Computed values

1. O substituting for one Ti atom 0.6 Å beneath the Si/Ti-terminated (131) surface of C54 TiSi2, lattice parameters a < b < c, O moves off the lattice site on relaxation: BEEF-vdW on rescaled rev-vdW-DF2 geometries (remark: the same calculation in rev-vdW-DF2 missed its lab check on pure metals; metastable, as the impurity lies lower away from the site) E_sub (O from H2O(g) − H2(g), Ti to Ti(s)) 1.33 eV, energy of the impurity at this site relative to the same kind of site 4.6 Å deep (negative means more stable here) -2.28 eV